crystal; case; functional; remark; ¹⁷O quadrupole coupling C_Q (eQV_zz/h) [MHz]; quadrupole asymmetry parameter η
amorphous InGaZnO4; O atom (bonded to 3 In and 1 Zn at 2.00 to 2.20 Å), defect-free, quenched sample 2; r2SCAN meta-GGA; "such values missed their lab check; a learned potential made the glass"; -1.57; 0.37